revPBE+D3(BJ)+SOC predicts that a sheet of CdI2 (two layers, parallel, I over a deeper I) has an ionization energy of 5.79 eV.
PBE+D3(BJ) predicts that Zr2SSeTe2 (space group P3m1) has a calculated band-gap energy of 0.00 eV.
PBE+D3(BJ) predicts that a two-dimensional (2D) nanosheet of InGaSeTe (bilayer, 180° twist, Te on top of Se) has a calculated minimum direct energy gap of 1.207 eV.
PBEsol predicts that Cd2SiGeN4 (space group P3m1) (superlattice with 1/1 periodicity) has a ΔEf of 0.01 eV/atom.
LDA gives MoGeSi (space group I4mm) a volume of 13.9 A^3/atom.
GLLB-SC gives a sheet of SnSSe (two layers, parallel, Se over S) a calculated minimum direct energy gap of 1.970 eV.
EAM (force field) predicts that FeCoPdNi (space group R3m) has an elastic tensor component C44 of 44.91 GPa and a Γ-point frequency of the computational cell's topmost phonon branch of 283.6 cm^-1.
SevenNet-l3i5 (machine-learned potential) gives ZrTiCl2F2 (space group P-6m2) (1 + 1 superlattice) a Γ-point frequency of the computational cell's topmost phonon branch of 432.7 cm^-1.
PBEsol predicts that a two-dimensional (2D) nanosheet of VS2 (bilayer, 180° twist, S on top of V) has a total magnetic moment per atom of 0.21 μ_B/atom.
LDA gives ScInGa2O6 (space group P-3m1) (superlattice with 1/1 periodicity) a volume of 11.0 A^3/atom.
MACE-MPA-0 (machine-learned potential) gives MoWGe2Si2 (space group Aem2) (2 + 2 superlattice) a bulk modulus B of 201 GPa.
MACE-MPA-0 (machine-learned potential) gives EuCd2As2 (space group P-3m1) a volume of 25.5 A^3/atom.
LDA (VWN) gives PdBrCl (space group R3m) (1 + 1 superlattice) (remark: doubtful) a N(E) within ~0.4 eV of EF of 1.403 states/eV per atom.
PBE predicts that NiPtPd2Si4 (space group Pm) (superlattice with 1/1 periodicity) has a volume of 14.5 A^3/atom.
PBEsol gives ordered In0.5Al0.5P (space group Pmc21) a volume of 22.7 A^3/atom.
PBE+D3(BJ) gives ordered ZrBr1.5Cl1.5 (space group P-62m) a volume of 28.5 A^3/atom.
PBE gives LaYH2O4 (space group Pm) (superlattice with 1/1 periodicity) a volume of 12.5 A^3/atom.
PBEsol gives rutile TiO2 (space group P42/mnm) (remark: doubtful) a static dielectric constant ε0 of 442.4. Experimentally, it has a static permittivity of 100 (rutile, ceramic).
PBE gives TaGeSi (space group Fdd2) a N(E) within ~0.4 eV of EF of 0.350 states/eV per atom.
PBEsol predicts that NaAgCl2 (space group Pmmn) (superlattice with 2/2 periodicity) has a volume of 21.0 A^3/atom.
HSE06 gives Pb2Sn2TeSSe2 (space group P4/mmm) (superlattice with 3/3 periodicity) a calculated band-gap energy of 0.00 eV.
r2SCAN predicts that InSn (space group P3m1) (superlattice with 2/2 periodicity) has a N(E) within ~0.4 eV of EF of 0.479 states/eV per atom.
MACE-MPA-0 (machine-learned potential) predicts that FeCoB2 (space group Pmn21) has a volume of 7.7 A^3/atom.
HSE03 gives a two-dimensional (2D) nanosheet of CdSc2Se4 an electron affinity (EA) of 3.88 eV.
PBE predicts that Hf2SiGeO8 (space group Cmmm) (2 + 2 superlattice) (remark: doubtful: it includes the strain energy of another functional's geometry) has a ΔEf of -2.73 eV/atom.
PBEsol gives BaPtAl (space group P-6m2) a volume of 26.5 A^3/atom.
PBE gives CsLaHfZrO6 (space group Cm) (superlattice with 1/1 periodicity) a directional harmonic mean hole mass ⟨1/mh*⟩⁻¹ of 1.487 m₀.
PBE+D3(BJ) gives a two-dimensional (2D) nanosheet of InS (2L, θ = 180°, S-over-hollow registry) an ionization energy of 6.08 eV.
PBE+D3(BJ) predicts that a sheet of Bi2SeTe2 (two layers, parallel, Te over Bi) has an ionization energy of 5.11 eV.
PBEsol predicts that LaScNb2O8 (space group Cm) (remark: doubtful) has a directional harmonic mean hole mass ⟨1/mh*⟩⁻¹ of 5.669 m₀.
r2SCAN predicts that C15 MgZn2 (space group Fd-3m) has a N(E) within ~0.4 eV of EF of 0.235 states/eV per atom.
PBE predicts that NiPt2 (space group Fm-3m) has a total magnetic moment per atom of 0.55 μ_B/atom.